Simulation summary

Task: estimate the DFT-HSE06 result for an O vacancy in the near-interface region of SiO2 on strained Si0.75Ge0.25(110) (matched to Si) (0.3 Å from interface 1 on the amorphous SiO2 side) (remark: one site in one model; one charge is only metastable; includes a wider rearrangement of the stack; this method missed its lab check).
Answer: transition level above valence band of Si0.75Ge0.25 (0/-1) 2.62 eV, transition level above valence band of Si0.75Ge0.25 (0/-2) 1.79 eV and transition level above valence band of Si0.75Ge0.25 (-1/-2) 0.96 eV

Q: What does HISS give for Ni on Si's site near the interface of pseudomorphic Si0.75Ge0.25 on Si(001) (d = 2.1 Å from interface 1 into Si0.75Ge0.25, NN: 4 Si) (remark: one site in one model; one charge is only metastable)?
A: The transition level above valence band of Si0.75Ge0.25 (+1/0) is -0.15 eV.